First-principles data

Task: estimate the r²SCAN result for the (100) facet of PrFeSi₃ [I4mm, No. 107].
Answer: workfunction 3.66 eV

Q: What does r2SCAN+rVV10 give for CdIBr [P3̄m1, No. 164]?
A: The heat of formation is -0.86 eV atom⁻¹.

Task: estimate the r²SCAN result for Mg2ZnAs2 [P3m1].
Answer: net magnetization 0.00 μB per atom

Experimentally, SrBr2 (P4/n) has a cohesive energy of 3.83 eV per atom (heats of formation). Experimentally, SrBr2 (tetragonal, P4/n) has a density of 4.216 g/cm³ (298 K).
Q: What does r²SCAN give for β-strontium dibromide?
A: The calculated density is 4.05 g/cm³, the decomposition energy (negative if stable) is 11 meV/atom and the cohesive energy per atom is 3.89 eV atom⁻¹.